crystal; symmetry; system; experiment; functional; E_onset (α = 10 μm⁻¹) [eV]; power reflection coefficient at 589 nm [%]; refractive index at 589 nm; extinction coefficient at 589 nm; refractive index at 193 nm; extinction coefficient at 193 nm
AuCl3; P21/c; -; -; HSE06+D3(BJ); 2.818; 16.81; 2.390; 0.000; 0.910; 0.229
MgTe; Fm-3m; uniaxial strain ε = +0.5% along [001]; -; M11; 8.107; 12.88; 2.119; 0.000; 2.546; 0.000
β-CuGaO2; -; uniaxial strain ε = -0.8% along [001]; -; mBEEF; 2.341; 15.79; 2.230; 0.400; 1.876; 0.696
GeMgO4Zn; Cm; -; -; r2SCAN meta-GGA; 4.541; 9.794; 1.911; 0.000; 2.071; 0.467
La2MgO6Pb; R-3; -; -; DFT (PBEsol); 3.157; 17.71; 2.453; 0.000; 2.592; 1.184
C2N4Si; Pn-3m; -; -; HSE06 hybrid DFT; 5.767; 5.372; 1.603; 0.000; 2.398; 1.323
chalcopyrite CuAlS2; I-42d; -; refractive index = 2.4 (chalcopyrite); DD-PBE0; 4.055; 18.20; 2.488; 0.000; 2.331; 1.029
CdHfSi2O7; C2; -; -; QSGW; 8.485; 6.234; 1.665; 0.000; 1.818; 0.000